LaYMo₂O₈ (space group #119) by HISS -> net magnetic moment 0.2 μB per atom
Mn₃Fe₃Ni₄ (space group #123), (110)-oriented surface, 5.2 Å film by PBEsol -> net magnetic moment 2.2 μB per atom
Y₄AsSe₃ (space group #139), point defect Bi_Y (next to 2 As and 4 Se), 1 in 16 by HSE06 (remark: doubtful: it includes the strain energy of another functional's geometry) -> substitution energy 4.4 eV
YSc₂PtGa₃Ge₂ (space group #38), (010)-oriented surface, 17.8 Å film by HSE06 (remark: doubtful: it includes the strain energy of another functional's geometry) -> surface energy 0.9 J/m²
magnesium boronitride (space group #123), point defect Bᵢ (q = 0), 56-atom cell by r2SCAN+rVV10 -> net spin moment of the cell 1 μB, largest spin moment on one atom 0.065 μB
Hf₉Zr₁₃Ta₂N₂₄ (space group #143), far pair by SevenNet-0 (machine-learned potential) -> interaction energy of the pair (negative for attraction) -0.045 eV
Co4Ni (space group C2/m) by PBEsol -> density of states within about 0.2 eV of the Fermi level 1.116 states/eV per atom, spin polarisation near the Fermi level -73.01 %, largest spin moment on one atom 1.608 μB
Ca₂SnSe₄ (space group #65), point defect Snᵢ (q = 0), 28-atom cell by r²SCAN -> largest shift of a host atom 0.148 Å